[DFT-LDA] (100) θ-aluminum oxide surface, 11.6 Å thick film (remark: doubtful: it includes the strain energy of another functional's geometry): surface energy = 1.0 J/m2; vs experiment: Al2O3 (phase not stated): mean surface energy = 0.905 J/m² (face)
[GGA-PBEsol] triclinic Na2AgCuO4 (P-1), N replacing O (N_O) (site 2 of 2), 1 in every 12 substituted: net spin moment of the cell = 1 μB, largest spin moment on one atom = 0.299 μB
[GGA-PBE] SnSiO4 (C2), (100) surface, 10.0 Å film: ionization energy = 6.9 eV
[r2SCAN meta-GGA] ZrSi5N8 (I-4), neutral N vacancy (next to 3 Si), 28-atom cell: net spin moment of the cell = 1 μB, largest spin moment on one atom = 0.205 μB
[PBE+D3] AgInI4 (P2/m): hole mass (harmonic mean over directions) = 0.892 m_e, shear modulus (Hill average) = 9.57 GPa, Young's modulus (Hill average) = 24.59 GPa, Poisson's ratio (Hill average) = 0.285
[r2SCAN meta-GGA] Ir3Pt (P63/mmc), (0001) surface, 9.0 Å film: work function = 5.6 eV
[GGA-PBE] rock-salt lead telluride, neutral Pb monovacancy (V_Pb), 32-atom host supercell (remark: doubtful: the moment doesn't fit the electron count, so bands are partly filled on this k-mesh): net spin moment of the cell = 1.171 μB, largest spin moment on one atom = 0.165 μB
[r²SCAN+D4] rhombohedral GaAlO3 (R32), neutral Al monovacancy (V_Al), 40-atom simulation cell, with respect to the elemental phases (remark: doubtful: it includes the strain energy of another functional's geometry): defect formation energy = 13.1 eV
[HSE06 hybrid DFT] (11-20) trigonal CdSiNSb surface (P3m1), 5.9 Å thick film: ionization energy = 5.4 eV
[DFT-LDA] TaC, (001) film, about 9 Å thick: density of states within about 0.2 eV of the Fermi level = 0.320 states/eV per atom
[GGA-PBE] monoclinic HfZrN2 (Pm), neutral Hf monovacancy (V_Hf) (site 3 of 3), 24-atom host supercell: density of states within about 0.4 eV of the Fermi level = 0.264 states/eV per atom
[GGA-PBEsol] (100) orthorhombic copper diselenide surface, 9.9 Å thick film: mean distance to the nearest neighbour = 2.384 Å, distance between the film's outermost nuclei = 9.310 Å, shortest distance between two atoms = 2.352 Å
[r²SCAN+D3(BJ)] monoclinic Hf4ZrSe10 (C2/m): mean spacing of the layers = 6.192 Å
[GGA-PBE] (11-20) rhombohedral AlBAs2 surface (R3m), 5.6 Å thick film: work function = 5.0 eV
[GGA-PBEsol] TiTaC, (11-20) film, about 9 Å thick, with V for the outermost Ta: work function = 3.5 eV
[GGA-PBE] (11-20) hcp yttrium surface (P6_3/mmc), 7.2 Å thick film (remark: doubtful: it includes the strain energy of another functional's geometry): surface energy = 1.0 J/m2